DFT results

With transition-state theory on ωB97M-V//r2SCAN+rVV10, we obtain for the reaction [CH3S]* + HfCl4 → Cl* + [CH3S]HfCl3 at a full inhibitor layer of methanethiol (bound by MeSH + OH* → CH3S* + H2O; 3.3 per nm²), less one molecule per cell, on amorphous HfO2 with 6.7 OH per nm² (1.19 nm² cell, gas at 10 Pa) (remark: not checked against measurements; in the adsorbed product the ligand only bridges to the surface; one patch of a glass that a learned potential made; with estimated vibrations) a Arrhenius activation energy of desorption of the gaseous product (250 °C) of 1.70 eV and a log10 of the rate constant of desorption of the gaseous product in s⁻¹ (250 °C) of 2.7.
Calculations on the reaction [C8H17O3P]H* + Hf(NMe2)4 → [C8H17O3P]Hf(NMe2)3* + HNMe2 (Hf(NMe2)4 = tetrakis(dimethylamido)hafnium) at a full inhibitor layer of octylphosphonic acid (bound by OctPO3H2 + OH* → PC8H18O3* + H2O; 4.1 per nm²), less one molecule per cell, on amorphous SiO2 with 4.1 OH per nm² (1.45 nm² cell, gas at 10 Pa) with transition-state theory on HSE06-D3(BJ)//r2SCAN+rVV10 (remark: not checked against measurements; one patch of a glass that a learned potential made; the reference layer relaxed to a lower form; the separated products may be too high; the slab has a lower form; with estimated vibrations) yield a Arrhenius activation energy of desorption of the gaseous product (250 °C) of 0.52 eV and a log10 of the rate constant of desorption of the gaseous product in s⁻¹ (250 °C) of 9.4.